Compound  Symmetry  Method  Remark  Lowest optical phonon at the zone centre (negative if imaginary) [cm⁻¹]
orthorhombic TaNb11  Immm, #71  GGA-PBEsol  -  80.78
Zr4TiIn3  I4/mmm  GGA-PBEsol  -  92.92
monoclinic In3Se2S2  C2/m, #12  GGA-PBEsol  -  55.73
hexagonal La2Ni2AsP  P-6m2, #187  PET-OMat-S (machine-learned potential)  -  78.55
trigonal Nb4V2C3  P31m, #157  GGA-PBEsol  -  166.5
monoclinic Cs4RuO4  C2/m, #12  GGA-PBEsol  -  55.58
Ba3Mg2In7  R-3m  GGA-PBEsol  -  49.58
tetragonal TaRu3Ge2  P4/mmm, #123  GGA-PBEsol  -  86.84
Ga6SbAs5  P31m  GGA-PBEsol  -  48.19
orthorhombic FeCoPt2  Pmmm, #47  GGA-PBEsol  -  85.53
Mg4RhNi  P4/mmm  PET-OMat-S (machine-learned potential)  -  70.74
monoclinic CrFe5Ni6  C2/m, #12  GGA-PBEsol  doubtful  124.9
monoclinic TiNbGe2Si2  C2, #5  MACE-MPA-0 (machine-learned potential)  -  132.1
rhombohedral InSbTe2  R3m, #160  PET-OMat-S (machine-learned potential)  -  36.50
Fe3Co2Ni2  R3m  GGA-PBEsol  -  14.11
rhombohedral MnFe2Ni2  R-3m, #166  PET-OMat-S (machine-learned potential)  -  162.8